| formula | space group | system | functional | remark | result |
|---|---|---|---|---|---|
| In6PAs3Sb2 | P3m1 | -1.2% biaxial strain in the (0001) plane | PBE | doubtful: the k-mesh, or the interpolation on it, may be too coarse | shortest Sb–X distance (X in the first shell) 3.113 angstrom; longest Sb bond length in the first coordination shell 3.148 angstrom |
| perovskite-type InSc3B | - | - | PBEsol | - | direction-averaged Drude plasma frequency 2.601 eV; direction-averaged ρλ 17.30 10⁻¹⁶ Ω m²; Poisson's ratio νH in the Hill approximation 0.219; longitudinal sound speed in the polycrystalline material 6.048 km s⁻¹; S-wave velocity of the polycrystalline material 3.628 km s⁻¹; Debye temperature from elastic constants 440.6 K |
| β′-ZnAu | - | -1% biaxial strain in the (001) plane | PBEsol | doubtful | strain energy -1.503 meV per atom |
| ordered Sc0.5In0.5N | R-3m | +2% biaxial strain in the (0001) plane, other dimensions held | PBEsol | - | ⟨dNN⟩ 2.296 angstrom; shortest N–X distance (X in the first shell) 2.264 angstrom; longest N bond length in the first coordination shell 2.343 angstrom |
| Nb2CN | P4/nmm | +4.5% uniaxial strain along [001], other dimensions held | PBE | - | electronic DOS in a window of about ±0.2 eV centered on the Fermi energy 0.489 states/eV per atom; strain energy 33.33 meV per atom; longitudinal stress in uniaxial tension (+) or compression (−) 18.45 GPa |
| WZrC2 | P4/mmm | on the lattice of ZrTaC2 | PET-OMat-S (machine-learned potential) | - | Hill-averaged shear modulus GH 158.8 GPa; VRH Young's modulus 390.6 GPa; second-order elastic constant C11 430.6 GPa; second-order elastic constant C12 174.9 GPa; second-order elastic constant C13 107.6 GPa; second-order elastic constant C33 528.7 GPa |
| GeS | - | 2D sheet | HSEsol | - | calculated electronic band gap 0.97 eV |
| NiPtGeSi | Pmn21 | - | WC | doubtful: it includes the strain energy of another functional's geometry | enthalpy of formation -0.50 eV per atom |